Simulation summary

## Sn_Rh defect 4.3 Å below the Rh(111) surface
rev-vdW-DF2 results
remark: this method missed its lab check on pure metals
substitutional defect formation energy with chemical potentials from solid α-Sn and solid Rh: -0.41 eV

## gas-phase GeF₃⁺ production via e⁻ + GeF₃(NH₂) → GeF₃⁺ + NH₂ + 2e⁻
PBE0-D3(BJ)//ωB97X-D3(BJ) results
remark: not checked against measurements
thermochemical threshold at 0 K: 13.88 eV

## amorphous GeO2, reaction Ge-O + HF → Ge-F + H-O of one molecule with one Ge-O bond, at one 1.76 Å bond picked as typical, with the attacked Ge bonded to O at 1.74, O at 1.76, O at 1.76 and O at 1.77 Å, and the leaving O to 2 Ge at an angle of 126° to the bond
PBE0-D3(BJ) on r²SCAN+rVV10 geometries results
remark: barely checked against measurements; a learned potential made the glass; probably about 0.2 eV too low, to judge by coupled cluster on molecules; the attacked bond doesn't fully break
transition state energy E_TS (referenced to the free gas and pristine glass): 0.62 eV
barrier height from the molecule's lowest-energy configuration adjacent to the bond: 0.94 eV

## F atom loss from gas-phase ZnFBr⁻ to give ZnBr⁻
ωB97M-V//ωB97X-D3(BJ) results
remark: not checked against measurements
D(0 K): 3.96 eV

## wurtzite aluminum nitride in No. 186, substitutional P impurity at the Al site (P(Al)), q = +2, defect density 1×10²⁰ cm⁻³, without phonon-carrier scattering, orientational average
PBEsol (partly with r²SCAN force constants) + T-matrix and Boltzmann transport results
remark: the same calculation in r2SCAN missed its lab check on dopants that give free carriers; the defect's scattering is probably a little low
suppression of the phonon thermal conductivity at 300 K: 25 %
increase in inverse thermal conductivity at 300 K: 1.1 m K/kW

## β-Ga2O3 (C2/m) with Si on 2.5% of the Ga sites (9.5×10²⁰ cm⁻³), periodic array of neutral dopants, site beside 4 O, at the undoped r2SCAN lattice, no spin-orbit coupling
HSE06 on r²SCAN geometries results
remark: this method missed its lab check
calculated bandgap shift upon doping, measured between the host-like band edges: -0.107 eV

## gas-phase dissociation Mg(OH)(OtBu) → Mg(OH) + OtBu
B2GP-PLYP-D3(BJ)//ωB97X-D3(BJ) results
remark: not checked against measurements
BDE(0 K): 4.17 eV

## monoclinic zirconia in No. 14, C–C defect pair (C(O)–C(O)), ground-state configuration in each charge state
HSE06 hybrid DFT results
remark: not checked against measurements
relaxation volume for q = +1, E_F at the VBM: 2.4 Å3
relaxation volume in charge state +1 with the Fermi level at the conduction band minimum: 1.8 Å3

## dissociation step *CHCHCC → *C₂H₂ + *C2 on the (110) facet of IrAl terminated by both Al and Ir
RPBE//rev-vdW-DF2 results
remark: not checked against measurements
Δ_rE for separately adsorbed species: -0.06 eV

## Al,Ce-codoped polar orthorhombic (Pca2_1) ZrO₂ with Al on 6.25% and Ce on 3.12% of the cation sites and compensating vacancies on 1.56% of the O sites, zero stress, one Zr₂₉Al₂CeO₆₃ special quasirandom structure (SQS)
HSE06 hybrid DFT results
remark: not checked against measurements
calculated VBM–CBM gap (counting any defect levels): 3.69 eV

## α-quartz silica in No. 154, C–Zr defect pair (C(Si)–Zr(Si)), charge 0, C1 symmetry, local vibrational mode: the 5th highest of 5, mostly of atoms other than the defect's C, in a phonon gap
r2SCAN meta-GGA results
remark: the structure may be metastable in r2SCAN; may lie within the host's longitudinal optical band
normalized kinetic energy distribution (KED) weight in the mode for a neighboring O atom 1.36 Å away from the defect's C: 0.03

## acetone adsorbed on Si(100)-(2×1), with one Cl on each dimer atom, molecularly adsorbed at 0.85 per nm²
r²SCAN+rVV10 results
remark: not checked against measurements; at best metastable, as a reacted form is lower in r2SCAN+rVV10
ΔE_ads (negative means binding): -0.26 eV

## diamond-cubic Ge in Fd-3m, Hg on Ge's site, at the measured lattice, charge -2, atom: Ge with 3 Ge at 2.42 to 2.43 Å and 1 Hg at 2.50 Å, 2.5 Å from the defect
r²SCAN ΔSCF results
remark: such values missed their lab check; one k-point can split like atoms by about 0.3 eV
Ge 2p core-level shift (CLS) referenced to the ideal bulk crystal: -0.95 eV
initial-state contribution to the Ge 2p core-level shift relative to the perfect crystal: -0.92 eV
core-hole screening component of the germanium 2p XPS chemical shift vs. the defect-free crystal: -0.03 eV

## C49 hafnium disilicide, DFT-r2SCAN optimised structure, c_0 < a_0 < b_0
GGA-PBEsol results
ballistic conductance per unit area across the (001) plane: 0.419 ×10¹⁵ S/m²
ballistic conductance per unit area across the (100) plane: 0.370 ×10¹⁵ S/m²
ballistic conductance per unit area across the (010) plane: 0.236 ×10¹⁵ S/m²
ballistic conductance per unit area across the (110) plane: 0.365 ×10¹⁵ S/m²
ballistic conductance per unit area across the (101) plane: 0.389 ×10¹⁵ S/m²
ballistic conductance per unit area across the (011) plane: 0.412 ×10¹⁵ S/m²

## gaseous SiFBr, name: bromofluorosilylene
binary-encounter-Bethe (BEB) theory on Hartree-Fock orbitals with an ωB97M-V threshold results
remark: not checked against measurements
maximum total electron ionization cross section σ_max: 7.70 Å²
electron energy E_max at peak ionization cross section: 68 eV

## aqueous-phase reaction between H₂O and GeH₂(SiH₃)₂ forming H₂ and GeH(OH)(SiH₃)₂, 1 mol dm⁻³ in pure water, undissociated forms, no explicit solvent
r²SCAN-D4/SMD//B3LYP-D4 results
remark: checked against only a few measurements
free energy of reaction ΔG_r (T = 25 °C): 6.6 kJ/mol

## Al₂LiPd in No. 225, geometry optimized at the r²SCAN level
LAK + Boltzmann transport with a constant mean free path results
remark: the same calculation in r2SCAN missed its lab check
ordinary Hall coefficient for ω_cτ ≪ 1 at 295 K (R_H < 0 for electrons): 2.34 ×10⁻¹⁰ m³/C

## CH₃CNCH/Ir(111)
RPBE//rev-vdW-DF2 results
remark: the same calculation in rev-vdW-DF2 missed its lab check
ΔE_f (vs. CH₄(g), NH₃(g), H₂(g)): 4.44 eV

## beta-silicon nitride in No. 176, interstitial As atom (Asᵢ)
r²SCAN with HSE06 band edges results
remark: a lower state may be missing; a charge may not be stable; a further charge may be stable; the carriers may be the host's own
maximum stable charge state: 3 e

## single N-for-O substitution in an amorphous oxide with cation composition In:Ga:Zn = 2:1:3, on a host O site, original nearest neighbours Zn (1.85 Å), Zn (2.10 Å) and In (2.15 Å)
r2SCAN meta-GGA results
remark: a learned potential made the glass; not checked against measurements, and a related check on crystals missed; one site in one model
(+/-) thermodynamic transition level above the valence band edge: 0.56 eV

## bare tungsten(110), reaction C5H14NSi* + NH3 → SiMe3(NMe2) + NH2* at a full inhibitor layer of (dimethylamino)trimethylsilane (bound by SiMe3(NMe2) → SiC5H14N* + ½ H2; 2.0 per nm²), 1.48 nm² surface unit cell
optB88-vdW//r²SCAN+rVV10 results
remark: r2SCAN+rVV10 missed its lab check on layers' densities and losses
transition-state energy referenced to the reactants at infinite separation: 0.82 eV
reaction energy to the adsorbed products, relative to the separated reactants: -0.91 eV
net reaction energy with reactants and products at infinite separation: 0.05 eV
ΔE_des (gaseous product): 0.95 eV

## H_ad–Mn_W complex, free-standing 2H-phase WS₂ single layer
r²SCAN+rVV10 results
remark: such values missed their lab check
(-/2-) thermodynamic transition level above the valence band edge: 2.78 eV
(-/2-) thermodynamic transition level below the conduction band edge: -0.80 eV
vacuum-referenced (-1/-2) charge transition level: -3.18 eV

## Ta substituting for Al at the Σ5 (310)[001] symmetric tilt grain boundary in NiAl with the CsCl structure, one solute per 0.78 nm² of boundary area
r2SCAN meta-GGA results
remark: not checked against measurements
segregation energy at the most stable site, relative to a substitutional site in bulk NiAl (negative = favorable segregation): -0.52 eV

## the gas-phase dissociation CHFClBr⁺ → CHFCl⁺ + Br
ωB97M-V//ωB97X-D3(BJ) results
remark: not checked against measurements
D(0 K): 0.34 eV